Simulation summary

## PbGd$_{2}$F$_{8}$ (#12)
r²SCAN+SOC results
orbital moments (spins along [−0.11 0 1], Gd): 0.014 μB
orbital moments (spins along b, Gd): 0.014 μB

## Zr$_{2}$Ni$_{9}$Cu (#123)
r²SCAN+SOC results
orbital moments (spins along c, Zr): -0.002 μB
orbital moments (spins along a, Zr): -0.002 μB

## La2CoNi3As4 (P-4m2)
r²SCAN+SOC results
orbital moments (spins along c, La): -0.005 μB
orbital moments (spins along a, La): -0.006 μB

## CrRh3Ga2 (P-3m1)
r²SCAN+SOC results
orbital moments (spins along [123], Cr): 0.012 μB
orbital moments (spins along a, Cr): 0.014 μB

## MgFeTeO$_{6}$ (#149)
r²SCAN+SOC results
orbital moments (spins along [1 0 0.84], Fe): 0.001 μB
orbital moments (spins along [−0.69 0 1], Fe): 0.016 μB

## Mn$_{2}$CoIr$_{9}$ (#123)
r²SCAN+SOC results
orbital moments (spins along c, Co): 0.064 μB
orbital moments (spins along [110], Co): 0.049 μB

## Sc$_{2}$Co$_{3}$Pt (#194)
r²SCAN+SOC results
orbital moments (spins along c, Sc): -0.025 μB
orbital moments (spins along a, Sc): -0.016 μB

## MnPd$_{3}$Au$_{2}$ (#65)
r²SCAN+SOC results
orbital moments (spins along a, Mn): 0.019 μB
orbital moments (spins along c, Mn): 0.012 μB
orbital moments (spins along c, Au): 0.010 μB

## Fe$_{2}$Pd$_{6}$Ga (#69)
r²SCAN+SOC results
orbital moments (spins along c, Fe): 0.036 μB
orbital moments (spins along a, Fe): 0.036 μB

## Li$_{3}$SrFeN$_{3}$ (#148)
r²SCAN+SOC results
orbital moments (spins along c, N): 0.006 μB
orbital moments (spins along a, Fe): 0.018 μB

## CaFe$_{6}$Ge$_{6}$ (#191)
r²SCAN+SOC results
orbital moments (spins along c, Fe): 0.058 μB
orbital moments (spins along a, Fe): 0.058 μB

## Co2Ni5Pt2 (C2/m)
r²SCAN+SOC results
orbital moments (spins along [201], Co): 0.069 μB
orbital moments (spins along [201], Pt): 0.083 μB
orbital moments (spins along b, Pt): 0.094 μB

## V$_{2}$Pt (#69)
r²SCAN+SOC results
orbital moments (spins along b, V): 0.003 μB
orbital moments (spins along c, V): -0.017 μB

## C$_{2}$H$_{7}$Cl$_{2}$MnNO$_{2}$ (#15)
r²SCAN+SOC results
orbital moments (spins along [1 0 −0.69], Mn): 0.004 μB
orbital moments (spins along [203], Mn): 0.003 μB

## CaCoCuGe$_{2}$ (#119)
r²SCAN+SOC results
orbital moments (spins along [1 −1 0], Co): 0.086 μB

## Mn$_{2}$CuZn$_{6}$ (#191)
r²SCAN+SOC results
orbital moments (spins along c, Mn): 0.008 μB
orbital moments (spins along [210], Mn): 0.008 μB

## CaCoGa$_{2}$ (#63)
r²SCAN+SOC results
orbital moments (spins along c, Co): 0.077 μB

## YCo$_{3}$Zn$_{2}$ (#191)
r²SCAN+SOC results
orbital moments (spins along c, Y): -0.008 μB
orbital moments (spins along c, Zn): 0.001 μB
orbital moments (spins along a, Y): -0.015 μB
orbital moments (spins along a, Zn): -0.002 μB

## Co$_{5}$Ni$_{2}$Pt (#59)
r²SCAN+SOC results
orbital moments (spins along c, Ni): 0.025 μB
orbital moments (spins along c, Pt): 0.106 μB
orbital moments (spins along a, Pt): 0.108 μB

## Zn$_{3}$MnSe$_{4}$ (#215)
r²SCAN+SOC results
orbital moments (spins along a, Mn): 0.012 μB
orbital moments (spins along b, Mn): 0.012 μB

## VNi$_{4}$Pt$_{4}$ (#139)
r²SCAN+SOC results
orbital moments (spins along c, Ni): 0.025 μB
orbital moments (spins along c, Pt): 0.039 μB
orbital moments (spins along [110], Ni): 0.004 μB
orbital moments (spins along [110], Pt): 0.054 μB

## MgMnSn$_{4}$ (#140)
r²SCAN+SOC results
orbital moments (spins along c, Mn): 0.035 μB
orbital moments (spins along a, Mn): 0.035 μB

## Fe2CoIr5 (I4/mmm)
r²SCAN+SOC results
orbital moments (spins along c, Co): 0.070 μB
orbital moments (spins along a, Co): 0.061 μB

## CaLaY$_{2}$Fe (#123)
r²SCAN+SOC results
orbital moments (spins along b, Y): -0.012 μB
orbital moments (spins along b, Fe): 0.042 μB
orbital moments (spins along a, Y): -0.011 μB
orbital moments (spins along a, Fe): 0.034 μB

## rhombohedral LaFeO3 (R-3c)
r²SCAN+SOC results
orbital moments (spins along c, Fe): 0.017 μB
orbital moments (spins along a, Fe): 0.018 μB

## SrMnAl$_{4}$ (#51)
r²SCAN+SOC results
orbital moments (spins along c, Mn): 0.020 μB
orbital moments (spins along b, Mn): 0.020 μB

## TiCoNiSn (F-43m)
r²SCAN+SOC results
orbital moments (spins along [1 −1 1], Ti): 0.013 μB

## NbFeRh2 (P4/mmm)
r²SCAN+SOC results
orbital moments (spins along c, Rh): 0.010 μB
orbital moments (spins along a, Fe): 0.053 μB
orbital moments (spins along a, Rh): 0.013 μB

## V$_{2}$Fe$_{4}$Al$_{3}$ (#164)
r²SCAN+SOC results
orbital moments (spins along [0.50 1 −0.84], V): -0.001 μB

## Fe$_{2}$Pd$_{4}$Au$_{3}$ (#12)
r²SCAN+SOC results
orbital moments (spins along [1 0 −2], Fe): 0.068 μB
orbital moments (spins along b, Fe): 0.027 μB

## Mg$_{3}$MnS$_{4}$ (#215)
r²SCAN+SOC results
orbital moments (spins along a, Mn): 0.005 μB
orbital moments (spins along b, Mn): 0.005 μB

## HfFeRh$_{4}$Zn$_{2}$ (#123)
r²SCAN+SOC results
orbital moments (spins along c, Hf): -0.007 μB
orbital moments (spins along c, Fe): 0.058 μB
orbital moments (spins along c, Rh): 0.018 μB
orbital moments (spins along a, Hf): -0.008 μB
orbital moments (spins along a, Fe): 0.061 μB
orbital moments (spins along a, Rh): 0.019 μB